1. yttrium- and tantalum-codoped Hf0.5Zr0.5O2, space group Pbcn (No. 60), cation-site fractions 12.5% Y and 12.5% Ta, cell and ions relaxed to zero stress, single Hf12Zr12Y4Ta4O64 SQS cell: PBEsol (remark: not checked against measurements) shortest axis of the pseudocubic unit cell 4.965 Å, intermediate pseudocubic lattice parameter 5.213 Å, longest pseudocubic lattice parameter 5.700 Å
2. tetragonal (P42/nmc) Hf0.5Zr0.5O2 with Gd on 6.25% of the cation sites and compensating vacancies on 1.56% of the O sites, clamped to the polar phase's (111) plane at +2% biaxial strain, in its own lowest orientation, one quasi-random Hf15Zr15Gd2O63 cell: r²SCAN+rVV10 (remark: not checked against measurements; the tetragonal cell is distorted, and is tetragonal only on average) shortest axis of the pseudocubic unit cell 5.121 Å, intermediate pseudocubic lattice parameter 5.145 Å, longest pseudocubic lattice parameter 5.227 Å
3. monoclinic (P21/c) HfO2 with N on 3.12% of the anion sites and compensating vacancies on 1.56% of the O sites, clamped to the polar phase's (111) plane at 0% biaxial strain, in its own lowest orientation, Hf32O61N2 cell: r²SCAN+rVV10 (remark: not checked against measurements; the monoclinic phase is strongly distorted) shortest axis of the pseudocubic unit cell 5.056 Å, intermediate pseudocubic lattice parameter 5.161 Å, longest pseudocubic lattice parameter 5.378 Å
4. Ge-substituted Pbca Hf0.5Zr0.5O2 (antipolar orthorhombic), Ge/(all cations) = 6.25%, coherent with the (001) plane of the polar phase at -3% biaxial strain, in its own most stable orientation, one SQS supercell (Hf15Zr15Ge2O64): r²SCAN+rVV10 (remark: not checked against measurements) shortest axis of the pseudocubic unit cell 4.867 Å, intermediate pseudocubic lattice parameter 5.119 Å, longest pseudocubic lattice parameter 5.243 Å
5. baddeleyite-type (P21/c) ZrO2 with 12.5% Mo substitution and 6.25% charge-compensating vacancies, both as a share of cation sites, cell and ions relaxed to zero stress, single Zr26Mo4O64 SQS cell: r2SCAN (remark: not checked against measurements) shortest axis of the pseudocubic unit cell 5.115 Å, intermediate pseudocubic lattice parameter 5.194 Å, longest pseudocubic lattice parameter 5.364 Å
6. tetragonal (P42/nmc) Hf0.5Zr0.5O2 with Ti on 18.8% of the cation sites, stress-free, one quasi-random Hf13Zr13Ti6O64 cell: r2SCAN (remark: not checked against measurements; the tetragonal cell is distorted, and is tetragonal only on average) shortest axis of the pseudocubic unit cell 5.040 Å, intermediate pseudocubic lattice parameter 5.046 Å, longest pseudocubic lattice parameter 5.287 Å
7. Si-doped monoclinic ZrO2 (P21/c) with 6.25% of cation sites substituted, coherent with the (111) plane of the polar phase at +1% biaxial strain, in its own most stable orientation, one SQS supercell (Zr30Si2O64): r2SCAN (remark: not checked against measurements; the monoclinic phase is strongly distorted) shortest axis of the pseudocubic unit cell 5.079 Å, intermediate pseudocubic lattice parameter 5.251 Å, longest pseudocubic lattice parameter 5.471 Å
8. monoclinic (P21/c) ZrO2 with Gd on 6.25% of the cation sites, Ga on 6.25% of the cation sites and compensating vacancies on 3.12% of the O sites, stress-free, one quasi-random Zr28Gd2Ga2O62 cell: LDA (remark: not checked against measurements) shortest axis of the pseudocubic unit cell 5.104 Å, intermediate pseudocubic lattice parameter 5.150 Å, longest pseudocubic lattice parameter 5.264 Å
9. Gd/Nb co-substituted ZrO2 (monoclinic, P21/c) with cation fractions of 6.25% and 6.25%, respectively, cell and ions relaxed to zero stress, single Zr28Gd2Nb2O64 SQS cell: HSE06 (remark: not checked against measurements) shortest axis of the pseudocubic unit cell 5.161 Å, intermediate pseudocubic lattice parameter 5.207 Å, longest pseudocubic lattice parameter 5.340 Å
10. Hf0.5Zr0.5O2 in the tetragonal P42/nmc phase, coherent with the (011) plane of the polar phase at 0% biaxial strain, in its own most stable orientation, one SQS supercell (Hf16Zr16O64): PBEsol (remark: not checked against measurements) shortest axis of the pseudocubic unit cell 5.048 Å, intermediate pseudocubic lattice parameter 5.048 Å, longest pseudocubic lattice parameter 5.242 Å
11. antipolar o-Hf0.25Zr0.75O2 (Pbca), cell and ions relaxed to zero stress, single Zr24Hf8O64 SQS cell: r2SCAN shortest axis of the pseudocubic unit cell 5.035 Å, intermediate pseudocubic lattice parameter 5.089 Å, longest pseudocubic lattice parameter 5.260 Å
12. monoclinic (P21/c) Hf0.5Zr0.5O2 with La on 6.25% of the cation sites, Sc on 6.25% of the cation sites and compensating vacancies on 3.12% of the O sites, stress-free, one quasi-random Hf14Zr14La2Sc2O62 cell: r2SCAN (remark: not checked against measurements) shortest axis of the pseudocubic unit cell 5.174 Å, intermediate pseudocubic lattice parameter 5.221 Å, longest pseudocubic lattice parameter 5.313 Å
13. monoclinic (P21/c) HfO2 with Al on 6.25% of the cation sites and compensating vacancies on 1.56% of the O sites, clamped to the polar phase's (111) plane at +2% biaxial strain, in its own lowest orientation, one quasi-random Hf30Al2O63 cell: r²SCAN+rVV10 (remark: not checked against measurements) shortest axis of the pseudocubic unit cell 4.929 Å, intermediate pseudocubic lattice parameter 5.095 Å, longest pseudocubic lattice parameter 5.257 Å
14. Ga/V co-substituted Hf0.5Zr0.5O2 (monoclinic, P21/c) with cation fractions of 9.38% and 9.38%, respectively, cell and ions relaxed to zero stress, single Hf13Zr13Ga3V3O64 SQS cell: r²SCAN+rVV10 (remark: not checked against measurements) shortest axis of the pseudocubic unit cell 5.080 Å, intermediate pseudocubic lattice parameter 5.082 Å, longest pseudocubic lattice parameter 5.344 Å
15. Y/Ta co-substituted ZrO2 (monoclinic, P21/c) with cation fractions of 3.12% and 3.12%, respectively, cell and ions relaxed to zero stress, single Zr30YTaO64 SQS cell: LDA (remark: not checked against measurements) shortest axis of the pseudocubic unit cell 5.088 Å, intermediate pseudocubic lattice parameter 5.185 Å, longest pseudocubic lattice parameter 5.239 Å
16. tetragonal P42/nmc Hf0.5Zr0.5O2 co-doped with Y on 3.12% of cation sites and H on 1.56% of anion sites, cell and ions relaxed to zero stress, single Zr16Hf15YO63H SQS cell: LDA (remark: not checked against measurements) shortest axis of the pseudocubic unit cell 5.023 Å, intermediate pseudocubic lattice parameter 5.025 Å, longest pseudocubic lattice parameter 5.108 Å
17. antipolar o-HfO2 (Pbca), coherent with the (011) plane of the polar phase at 0% biaxial strain, in its own most stable orientation: PBEsol (remark: not checked against measurements) shortest axis of the pseudocubic unit cell 4.991 Å, intermediate pseudocubic lattice parameter 5.047 Å, longest pseudocubic lattice parameter 5.228 Å
18. non-polar orthorhombic (Pbcn) Hf0.5Zr0.5O2 with Sc on 6.25% of the cation sites, compensating vacancies on 1.56% of the O sites and uncompensated vacancies on 1.56% of the O sites, cell and ions relaxed to zero stress, single Hf15Zr15Sc2O62 SQS cell: PBEsol (remark: not checked against measurements; an electronic state is unsure) shortest axis of the pseudocubic unit cell 4.963 Å, intermediate pseudocubic lattice parameter 5.194 Å, longest pseudocubic lattice parameter 5.659 Å
19. Sc-doped antipolar orthorhombic Pbca Hf0.5Zr0.5O2 with 6.25% Sc on the cation sites and 1.56% charge-compensating O vacancies on the O sites, coherent with the (001) plane of the polar phase at -2% biaxial strain, in its own most stable orientation, one SQS supercell (Hf15Zr15Sc2O63): r²SCAN+rVV10 (remark: not checked against measurements) shortest axis of the pseudocubic unit cell 4.939 Å, intermediate pseudocubic lattice parameter 5.136 Å, longest pseudocubic lattice parameter 5.244 Å
20. Al-doped antipolar orthorhombic Pbca ZrO2 with 18.8% Al on the cation sites and 4.69% charge-compensating O vacancies on the O sites, cell and ions relaxed to zero stress, single Zr26Al6O61 SQS cell: r2SCAN (remark: not checked against measurements) shortest axis of the pseudocubic unit cell 5.013 Å, intermediate pseudocubic lattice parameter 5.049 Å, longest pseudocubic lattice parameter 5.176 Å
21. antipolar Pbca phase of HfO2 with 3.12% of the cations replaced by La, another 3.12% by Al and 1.56% of the O atoms removed for charge compensation, cell and ions relaxed to zero stress, single Hf30LaAlO63 SQS cell: PBEsol (remark: not checked against measurements) shortest axis of the pseudocubic unit cell 4.991 Å, intermediate pseudocubic lattice parameter 5.055 Å, longest pseudocubic lattice parameter 5.214 Å
22. tetragonal (P42/nmc) HfO2 with Sr on 3.12% of the cation sites and compensating vacancies on 1.56% of the O sites, clamped to the polar phase's (111) plane at +3% biaxial strain, in its own lowest orientation, one quasi-random Hf31SrO63 cell: LDA (remark: not checked against measurements; the tetragonal cell is distorted, and is tetragonal only on average) shortest axis of the pseudocubic unit cell 5.081 Å, intermediate pseudocubic lattice parameter 5.099 Å, longest pseudocubic lattice parameter 5.152 Å
23. polar orthorhombic (Pca21) ZrO2 with Ti on 6.25% of the cation sites, clamped to the polar phase's (111) plane at -1% biaxial strain, in its own lowest orientation, one quasi-random Zr30Ti2O64 cell: LDA (remark: not checked against measurements) shortest axis of the pseudocubic unit cell 4.974 Å, intermediate pseudocubic lattice parameter 4.994 Å, longest pseudocubic lattice parameter 5.179 Å
24. Pbca Hf0.5Zr0.5O2 with 6.25% Y cation-site substitution, 1.56% compensating O-site vacancies and 3.12% uncompensated O-site vacancies, cell and ions relaxed to zero stress, single Hf15Zr15Y2O61 SQS cell: PBEsol (remark: not checked against measurements) shortest axis of the pseudocubic unit cell 5.028 Å, intermediate pseudocubic lattice parameter 5.062 Å, longest pseudocubic lattice parameter 5.242 Å
25. Ba-doped monoclinic Hf0.5Zr0.5O2 (P21/c) with Ba on 6.25% of cation sites and charge-compensating vacancies on 3.12% of O sites, coherent with the (111) plane of the polar phase at -2% biaxial strain, in its own most stable orientation, one SQS supercell (Hf15Zr15Ba2O62): LDA (remark: not checked against measurements) shortest axis of the pseudocubic unit cell 5.070 Å, intermediate pseudocubic lattice parameter 5.095 Å, longest pseudocubic lattice parameter 5.266 Å
26. baddeleyite-type (P21/c) Hf0.5Zr0.5O2 with 12.5% Mo substitution and 6.25% charge-compensating vacancies, both as a share of cation sites, cell and ions relaxed to zero stress, single Zr14Hf12Mo4O64 SQS cell: r2SCAN (remark: not checked against measurements) shortest axis of the pseudocubic unit cell 5.096 Å, intermediate pseudocubic lattice parameter 5.179 Å, longest pseudocubic lattice parameter 5.341 Å
27. Ti-doped monoclinic Hf0.5Zr0.5O2 (P21/c) with 6.25% of cation sites substituted, coherent with the (001) plane of the polar phase at +3% biaxial strain, in its own most stable orientation, one SQS supercell (Hf15Zr15Ti2O64): PBEsol (remark: not checked against measurements) shortest axis of the pseudocubic unit cell 5.072 Å, intermediate pseudocubic lattice parameter 5.164 Å, longest pseudocubic lattice parameter 5.391 Å
28. polar orthorhombic (Pca21) Hf0.5Zr0.5O2 with Mg on 3.12% of the cation sites and compensating vacancies on 1.56% of the O sites, coherent with the (111) plane of the polar phase at +3% biaxial strain, in its own most stable orientation, one SQS supercell (Zr16Hf15MgO63): r2SCAN (remark: not checked against measurements) shortest axis of the pseudocubic unit cell 5.117 Å, intermediate pseudocubic lattice parameter 5.130 Å, longest pseudocubic lattice parameter 5.338 Å
29. tetragonal P42/nmc ZrO2 with Ge substituting 25% of the cations, cell and ions relaxed to zero stress, single Zr24Ge8O64 SQS cell: r²SCAN+rVV10 (remark: not checked against measurements; the tetragonal cell is distorted, and is tetragonal only on average) shortest axis of the pseudocubic unit cell 5.006 Å, intermediate pseudocubic lattice parameter 5.039 Å, longest pseudocubic lattice parameter 5.262 Å
30. polar orthorhombic (Pca21) ZrO2 with Ba on 3.12% of the cation sites and compensating vacancies on 1.56% of the O sites, coherent with the (001) plane of the polar phase at +3% biaxial strain, in its own most stable orientation, one SQS supercell (Zr31BaO63): LDA (remark: not checked against measurements) shortest axis of the pseudocubic unit cell 4.918 Å, intermediate pseudocubic lattice parameter 5.168 Å, longest pseudocubic lattice parameter 5.389 Å
31. Sc-doped, O-deficient tetragonal HfO2 (P42/nmc) with Sc on 6.25% of cation sites and compensating vacancies on 1.56% of O sites, coherent with the (111) plane of the polar phase at 0% biaxial strain, in its own most stable orientation, one SQS supercell (Hf30Sc2O63): r²SCAN+rVV10 (remark: not checked against measurements; the tetragonal cell is distorted, and is tetragonal only on average) shortest axis of the pseudocubic unit cell 5.067 Å, intermediate pseudocubic lattice parameter 5.110 Å, longest pseudocubic lattice parameter 5.139 Å
32. antipolar orthorhombic (Pbca) Hf0.5Zr0.5O2 with La on 12.5% of the cation sites and compensating vacancies on 3.12% of the O sites, stress-free, one quasi-random Hf14Zr14La4O62 cell: LDA (remark: not checked against measurements) shortest axis of the pseudocubic unit cell 5.034 Å, intermediate pseudocubic lattice parameter 5.107 Å, longest pseudocubic lattice parameter 5.236 Å